{"formula": "amorphous SiO2 with 4.1 OH per nm²", "case": "reaction Ru(chd)(CO)3 → Ru(chd)(CO)2* + CO (Ru(chd)(CO)3 = tricarbonyl(1,3-cyclohexadiene)ruthenium) at a full inhibitor layer of bis(dimethylamino)dimethylsilane (bound by SiMe2(NMe2)2 + H* → SiC4H12N* + C2H7N; 2.1 per nm²), 1.45 nm² cell, gas at 10 Pa", "xc": "transition-state theory on r2SCAN+rVV10", "remark": "not checked against measurements; one patch of a glass that a learned potential made; the slab has a lower form; with estimated vibrations", "log10 of the prefactor of the reaction from the adsorbed state in s⁻¹ (250 °C)": 13.9, "log10 of the rate constant of the reaction from the adsorbed state in s⁻¹ (250 °C)": -7.3}
{"formula": "pristine TiN(100)", "case": "reaction Ru(EtCp)(dmpd) → Ru(dmpd)* + EtCp* (Ru(EtCp)(dmpd) = (2,4-dimethylpentadienyl)(ethylcyclopentadienyl)ruthenium) at a full inhibitor layer of butanal (bound by butanal → C4H7O* + ½ H2; 5.6 per nm²), less one molecule per cell,, supercell area 1.78 nm², p_gas = 10 Pa", "xc": "transition-state theory on r2SCAN+rVV10", "remark": "not checked against measurements; a structure isn't fully relaxed; a surface atom is drawn up, over an unknown barrier; from a constrained structure, not a true saddle; its electronic state is in doubt; with estimated vibrations", "log10 of the prefactor of the reaction from the adsorbed state in s⁻¹ (250 °C)": 13.9, "log10 of the rate constant of the reaction from the adsorbed state in s⁻¹ (250 °C)": -51.3}
{"formula": "bare Ru(0001)", "case": "reaction Ru(chd)(CO)3 → Ru(chd)(CO)2* + CO* (Ru(chd)(CO)3 = tricarbonyl(1,3-cyclohexadiene)ruthenium) at a full inhibitor layer of (dimethylamino)trimethylsilane (bound by SiMe3(NMe2) → SiC5H14N* + ½ H2; 1.9 per nm²), 1.57 nm² cell, gas at 10 Pa", "xc": "transition-state theory on r2SCAN+rVV10", "remark": "not checked against measurements; from a constrained structure, not a true saddle; the inhibitors move aside, over an unknown barrier; the rate leaves out the wait in a deeper state, so may be far too fast; the top may be a constrained point on the way into the layer; with estimated vibrations", "log10 of the prefactor of the reaction from the adsorbed state in s⁻¹ (250 °C)": 12.0, "log10 of the rate constant of the reaction from the adsorbed state in s⁻¹ (250 °C)": 12.3, "log10 of the reverse rate constant in s⁻¹ (250 °C)": -13.2, "log10 of the reaction probability per collision (250 °C)": -1.9}
{"formula": "bare (110) face of tungsten", "case": "reaction Hf(NMe2)4 → Hf(NMe2)3* + NMe2* (Hf(NMe2)4 = tetrakis(dimethylamido)hafnium) at a full inhibitor layer of acetylacetone (enol) (bound by Hacac → C5H7O2* + ½ H2; 2.7 per nm²), supercell area 1.48 nm², p_gas = 10 Pa", "xc": "transition-state theory on r2SCAN+rVV10", "remark": "not checked against measurements; an unconfirmed saddle; the inhibitors move aside, over an unknown barrier; with estimated vibrations", "log10 of the prefactor of the reaction from the adsorbed state in s⁻¹ (250 °C)": 8.2, "log10 of the rate constant of the reaction from the adsorbed state in s⁻¹ (250 °C)": -9.9}